{"compound": "hexagonal Y₃InO", "space_group": "#194", "system": "O-site S (SO), sublattice concentration 1/6", "method": "r²SCAN", "DOS near E_F (about ±0.4 eV) [states/eV per atom]": 0.801}
{"compound": "tetragonal TaC", "space_group": "#139", "system": "neutral Ta vacancy defect (VTa), biaxially strained by -1.6% in the (001) plane, cell of 32 atoms", "method": "r2SCAN+rVV10", "DOS near E_F (about ±0.4 eV) [states/eV per atom]": 0.296}
{"compound": "trigonal Mg₃Y₃RhCuZn", "space_group": "#143", "system": "neutral Rh antisite on the Mg site (RhMg), supercell of 27 atoms", "method": "r2SCAN+SOC", "DOS near E_F (about ±0.4 eV) [states/eV per atom]": 0.707}
{"compound": "Ca4RhPd3", "space_group": "P4/mmm", "system": "neutral Rh-on-Pd antisite (site 2 of 3), 32-atom cell", "method": "r²SCAN", "DOS near E_F (about ±0.4 eV) [states/eV per atom]": 0.381}